## IrCuMo4WTa (Pmm2), +3% biaxial (010) strain at constant perpendicular cell length
r²SCAN+SOC results
remark: doubtful: the average over energy may be far from the value at the Fermi level itself, and can even change the other way
density of states within about 0.2 eV of the Fermi energy: 1.048 states/eV per atom

## NiAu6V (P4/mmm)
MACE-MPA-0 (machine-learned potential) results
Debye characteristic temperature from elastic data: 183.8 K

## Mo2TiHfSi4 (Pmm2), pressurized to 3 GPa
r2SCAN meta-GGA results
density of states within about 0.2 eV of the Fermi energy: 0.410 states/eV per atom

## Cs5AgAs2 (R-3m)
DFT (PBEsol) results
ΔEf: -0.34 eV per atom

## PbNi2Cl6 (P-31m)
HSE06 hybrid DFT results
magnetic moment: 0.44 μ_B/atom

## strontium nickelate (SrNiO3) (P63mc), (11-20) biaxial strain, ε = -1.5%
DFT (PBEsol) results
remark: doubtful
directional harmonic mean hole mass ⟨1/mh*⟩⁻¹: 3.667 m_e

## Ti2Ta2Ru2Co3Ni3 (P1)
HSE06 hybrid DFT results
computed band gap: 0.00 eV

## MnCr4AgSe8 (F-43m), (001) biaxial strain, ε = -0.8%
PET-OMat-S (machine-learned potential) results
mean atomic volume: 21.6 A^3/atom

## TaMnSe5 (P21/m)
r²SCAN+rVV10 results
remark: not the ground state
ΔEf: -0.72 eV per atom

## COTe (R3m), -1% strain applied along the [11-20] axis
r²SCAN+D3(BJ) results
elastic strain energy: 0.071 meV atom⁻¹
uniaxial stress (tension positive): -0.082 GPa

## IrRbS2 (P63/mmc)
HSE06 hybrid DFT results
bulk modulus K: 77 GPa

## caesium hexafluorouranate(V) (CsUF6) (R-3)
HSE06 hybrid DFT results
computed band gap: 4.35 eV